With DFT-PBEsol, we obtain for the band of the symmetric Si-Cl stretch of Cl bonded to Si (mixed with the Ge-Si stretch of Si bonded to three Cl and Ge; one mode per cell) at the reacting site after the step SiCl2(g) + Cl* → SiCl3* (at a surface Ge atom next to Si) on chlorine-covered 2×1 silicon (001) surface (lateral cell size 2.4 nm²) (remark: not checked against measurements; the product may have lower forms) an infrared intensity (per cell, field normal to the surface) of 18 km/mol.
With rev-vdW-DF2//r2SCAN+rVV10, we obtain for the reaction O-Mn(C5H5)* + H2S → O-Mn(SH)* + CpH (co-reactant's ligand exchange; following O-H* + MnCp2 → O-Mn(C5H5)* + CpH; the grafted Mn is bonded to one O and one OH of the surface) on α-cristobalite SiO2(101) with 4.9 single silanols per nm² (1.63 nm² cell) (remark: not checked against measurements; the reference surface isn't in its lowest form; the reference surface relaxed to a lower form) an adsorption energy before reaction (negative if bound) of -0.45 eV, a reaction energy (from the separated reactants to the separated products) of -0.14 eV, a reaction energy (from the separated reactants to the adsorbed products, before desorption) of -0.87 eV and a desorption energy of the gaseous product of 0.73 eV.